Simulation summary

Crystal; Symmetry; Theory; Energy of formation [eV per atom]
intermetallic Pd8AuIn2; Immm; DFT-PBEsol; -0.3
AuAsTe; C2/m; DFT-r2SCAN; 0.0
KLuO2; P63/mmc; r2SCAN+D3(BJ)-ATM; -3.1
intermetallic Sr8RhAu2; C2/m; DFT-r2SCAN; -0.4